Formula	Space group	Functional	Remark	Energy of mixing from RbF and RbCl in the Fm-3m structure [meV/atom]
Rb4Cl3F	Pm-3m	SevenNet-0 (machine-learned potential)	doubtful: the cell and its end members may not have kept one structure	57.91